We ran r2SCAN meta-GGA on La3ZnIn3 (space group C2/m) and found that its V/N is 30 Å3/atom.
We ran r²SCAN+rVV10 on CrSnTe3 (space group P21/m) and found that its Vzz(Cr) is 0.87 ×10²¹ V/m², its EFG asymmetry (Cr) is 0.51, its magnitude of the Cr quadrupole coupling constant is 3.17 MHz, its frequency of the uppermost Cr NQR line is 1.65 MHz, its Vzz(Sn) is -2.04 ×10²¹ V/m² and its EFG asymmetry (Sn) is 0.87.